{"formula": "monoclinic ordered SrPtAl0.5Ga1.5Si", "sg": "C2", "xc": "DFT (LDA)", "remark": "doubtful: it includes the strain energy of another functional's geometry", "ΔH_mix relative to SrPtAl2Si (I4mm) and SrPtGa2Si (I4mm) [meV per atom]": 2.858}